When the Σ59 (7-13)[11-2] symmetric tilt grain boundary in rock-salt TiN is calculated with PBEsol + Landauer transport (remark: the same calculation in r2SCAN missed its lab check on pure metals' clean boundaries), the Sharvin-corrected specific resistance is 1.34 fΩ m², the average probability of electron reflection is 62.0 % and the Landauer conductance per unit cross-sectional area is 0.4630 ×10¹⁵ S/m². We ran rev-vdW-DF2 on CH2CC adsorbed on Al/Ir-terminated IrAl(110) and found that its shortest C–Ir bond length between adsorbate and surface is 1.94 Å, its shortest C–Al bond length between adsorbate and surface is 2.24 Å, its maximum C-C bond length within the adsorbate is 1.42 Å and its C-H bond length of the adsorbed species is 1.09 Å. When a two-atom system of uncharged Br and In in free space (screened-to-unscreened ratio of the internuclear potential, for the lowest state found) is calculated with scalar-relativistic r2SCAN (remark: not checked against measurements), the ratio of the interatomic potential to the unscreened nuclear Coulomb repulsion at 1.3 Å is 0.00279, the ratio of the interatomic potential to the unscreened nuclear Coulomb repulsion at 1.4 Å is 0.00196, the ratio of the interatomic potential to the unscreened nuclear Coulomb repulsion at 1.5 Å is 0.00133, the ratio of the interatomic potential to the unscreened nuclear Coulomb repulsion at 1.6 Å is 0.000864, the ratio of the interatomic potential to the unscreened nuclear Coulomb repulsion at 1.8 Å is 0.000241 and the ratio of the interatomic potential to the unscreened nuclear Coulomb repulsion at 2 Å is -0.000109. We ran CCSD(T)//ωB97X-D3(BJ) on the reaction ZrFCl3(g) + e⁻ → ZrCl3(g) + F⁻(g) (remark: not checked against measurements) and found that its thermochemical reaction threshold ΔE(0 K) is 3.18 eV. We ran r2SCAN on HSE06 geometries on Zn on Si's site next to Zn on Si's site in diamond cubic Si (space group Fd-3m) (charge +1, spin 1/2, about C2h symmetry, nucleus: Si with 4 Si at 2.35 to 2.36 Å, 3.82 Å from the atom with the most spin, mean of 2 alike) (remark: probably depends on the cell's size; sensitive to the k-mesh) and found that its net spin within the atom's Voronoi cell is 0.014 electrons. When the band of the Si-H stretch of SiH3 bonded to Si (one mode per cell) at the reacting site after the step SiH4(g) → SiH3* + H* (at the two atoms of one dimer (bare Si and bare Si)) on clean Si0.5Ge0.5(001)-2×1 (computational cell 2.5 nm² in area) is calculated with PBEsol (remark: the product may have lower forms), the harmonic vibrational frequency is 2144 cm-1. When polar orthorhombic HfO2 (space group 29) with cation-site Sr at 3.12% and compensating O vacancies on 1.56% of the O sublattice ((111) film with εxx = εyy = -2% in the film plane, one quasirandom Hf31SrO63 supercell, monodomain, index 1 for the long axis, index 3 for the polarization direction relative to fluorite) is calculated with r2SCAN+rVV10, the clamped-ion piezoelectric coefficient e33 is 0.57 C/m², the piezoelectric tensor component e33, internal-displacement contribution is -2.42 C/m² and the C33 (clamped-ion) is 463 GPa. When a nickel substitutional on hafnium in baddeleyite-type HfO2 (μ_tot(q = +2) = 2 μB, μ_tot(q = +1) = 1 μB) is calculated with HISS (remark: the same atoms are lower as another defect), the mass-weighted lattice relaxation ΔQ between the +2 and +1 charge states is 3.26 amu^½ Å and the peak atomic displacement for the +2/+1 charge-state pair is 0.13 Å. When tantalum diffusion via vacancies in Ta2N (space group P-31m) (self-diffusion, chemical potentials bounded by the elemental phases or spontaneous vacancy formation, competing compounds not considered) is calculated with optB86b-vdW on r2SCAN geometries (remark: the same calculation in r2SCAN missed its lab check; diffusion in real samples may be far faster), the diffusion activation energy at the equilibrium vacancy concentration under Ta-rich conditions is 6.23 eV and the diffusion activation energy at the equilibrium vacancy concentration under N-rich conditions is 4.68 eV. We ran binary-encounter-Bethe (BEB) theory on Hartree-Fock orbitals with an ωB97M-V threshold on gaseous BMe2Cl (name: chlorodimethylborane) (remark: not checked against measurements) and found that its total electron-impact ionization cross section at 12 eV is 0.153 Å², its total electron-impact ionization cross section at 15 eV is 0.950 Å², its total electron-impact ionization cross section at 20 eV is 3.46 Å², its total electron-impact ionization cross section at 30 eV is 7.07 Å², its total electron-impact ionization cross section at 50 eV is 10.1 Å² and its total electron-impact ionization cross section at 70 eV is 10.7 Å². We ran r²SCAN on Cd on Mo's site in alpha-MoSi2 (space group I4/mmm) (remark: not checked against measurements) and found that its trace of the relaxation volume tensor is 9.5 Å^3, its slope of the defect formation energy versus biaxial strain in the (001) plane (tensile positive) is -267 meV/% and its strain coefficient of the formation energy for uniaxial stress along [100], tension positive is -102 meV/%. When the reaction O-MoCl4* + H2O → O-MoCl3(OH)* + HCl (co-reactant's ligand exchange; following O-H* + MoCl5 → O-MoCl4* + HCl; the grafted Mo is bonded to one O of the surface) on alpha-cristobalite SiO2 (101) surface, single silanol coverage 4.9 /nm² (slab model with a 1.63 nm² lateral cell) is calculated with r2SCAN+rVV10, the zero-point vibrational energy (ZPVE) correction to the barrier height, measured from the adsorbed state is -0.13 eV, the zero-point vibrational energy (ZPVE) correction to the TS energy, relative to the separated reactants is -0.01 eV, the change in zero-point energy on adsorption, before reaction is 0.13 eV and the ZPE correction to the reaction energy, separated reactants → separated products is -0.04 eV. We ran ωB97M(2)//PBE0-D3(BJ) on the gas-phase reaction Bi(NiPr2)3 → Bi(NHiPr)(NiPr2)2 + propene (remark: not checked against measurements) and found that its molar enthalpy of reaction, Δ_rH_m, at 298 K is 42.5 kJ mol⁻¹. We ran ωB97M-V//ωB97X-D3(BJ) on the gas-phase ligand-exchange reaction Rh(CH2CHCH2)3 + Si2H6 → RhH(CH2CHCH2)2 + CH2CHCH2SiH2SiH3 (remark: not checked against measurements) and found that its H(products) − H(reactants) at 298 K is 23.7 kJ mol⁻¹, its reaction Gibbs energy ΔrG at 100 °C and 1 bar is 7.4 kJ mol⁻¹, its reaction Gibbs energy ΔrG at 200 °C and 1 bar is 3.8 kJ mol⁻¹, its reaction Gibbs energy ΔrG at 300 °C and 1 bar is 0.3 kJ mol⁻¹ and its reaction Gibbs energy ΔrG at 400 °C and 1 bar is -3.0 kJ mol⁻¹. When *AlCl3 → *AlCl2 + *Cl on Al3Ti(110) (Al-terminated) is calculated with r2SCAN+rVV10//rev-vdW-DF2 (remark: this method puts whole depositions too far uphill), the ΔEr (each adsorbed species calculated separately) is 0.23 eV. We ran PBEsol on Sb_Mo at the 71° mixed 1/2⟨111⟩ dislocation in Mo (space group Im-3m) (Burgers vector b = 1/2⟨111⟩, ξ = ⟨111⟩, glide on (110), linear defect density of 1 per 8.1 Å) (remark: the same calculation in r2SCAN missed its lab check in other metals) and found that its dislocation binding energy Eb (Eb > 0 means attraction) is 1.00 eV. We ran optB88-vdW//rev-vdW-DF2 on the reaction CHC* → CH* + C* on Al/Sc-terminated Al3Sc(111) precovered with 13.8 N per nm² (slab area 1.16 × 10⁻¹⁴ cm² per cell) (remark: the same calculation in rev-vdW-DF2 missed its lab check on clean surfaces' barriers; the layer has a lower arrangement that the search missed; the barrier may be too high, as the path starts above the reactants' lowest state; the surface itself rearranges; counts from the reactant's rearranged layer; the top may be too high, as its layer is in a higher form than the reactant's; the layer is metastable) and found that its TS energy shift, covered minus clean surface, gas-referenced is 2.01 eV. When an In atom (bonded to 6 O; 3.88 Å from the defect) at an O vacancy (charge 0; the missing O was bonded to 1 In, 1 Ga and 1 Zn; nearest metals Ga at 1.5 Å, Zn at 1.8 Å, In at 1.8 Å, In at 3.4 Å and Zn at 3.4 Å) in melt-quenched amorphous InGaZnO4 (quench rate 3 K/ps) is calculated with r²SCAN (remark: such values missed their lab check, which had only other elements; a learned potential made the glass), the C_Q(¹¹⁵In) is 207 MHz and the EFG asymmetry parameter η is 0.51. We ran ωB97X-D3(BJ) on gaseous CrCp⁻ (septet, anion of: (cyclopentadienyl)chromium) and found that its ZPE is 2.224 eV. When gaseous Sn(CH2SiMe3)Cl3 (name: trichloro(trimethylsilylmethyl)tin) is calculated with ωB97M-V//ωB97X-D3(BJ), the C 2p character of the orbital vacated on vertical ionization is 56 %, the Cl 3p character of the orbital vacated on vertical ionization is 24 %, the Si 3p character of the orbital vacated on vertical ionization is 7 % and the rms radius of the hole orbital for vertical ionization is 2.6 Å. When gaseous GeCl2(NH2)2 (name: diaminodichlorogermane) is calculated with ωB97M-V//ωB97X-D3(BJ) (remark: not checked against measurements), the vertical ionisation energy (VIE) is 10.51 eV, the adiabatic IE is 9.51 eV, the adiabatic electron affinity EA_ad is 0.94 eV and the VDE (anion) is 2.85 eV. We ran HSE06 on r2SCAN geometries on an In atom (bonded to 5 O; 3.37 Å from the defect) at an O vacancy (charge +2; the missing O was bonded to 4 In; nearest metals In at 2.3 Å, In at 2.4 Å, In at 2.4 Å, In at 2.8 Å and In at 3.4 Å) in amorphous In-Ga-Zn oxide (In:Ga:Zn = 10:1:1) (remark: such values missed their lab check, which had only other elements; a learned potential made the glass; the sign means little, as η is near 1) and found that its C_Q(¹¹⁵In) is 161 MHz. We ran PBEsol on Mg-Si co-doped wurtzite AlN with 25% Mg and 25% Si on the cation sites (fully relaxed, one Al24Mg12Si12N48 SQS, uniform switching through the layered hexagonal (P6_3/mmc) structure) (remark: the same calculation in r2SCAN+rVV10 missed its lab check; real films switch at far lower fields) and found that its theoretical intrinsic coercivity from the steepest slope of the polarization-reversal path, forward is 31.0 MV/cm and its Ec,int from the path's maximum slope, backward direction is 28.8 MV/cm. We ran CCSD(T)//PBE0-D3(BJ) on the gas-phase reaction Al(C2H5)3 → Al(C2H5)2 + C2H5 (remark: not checked against measurements) and found that its 298 K enthalpy of reaction is 320.1 kJ mol⁻¹.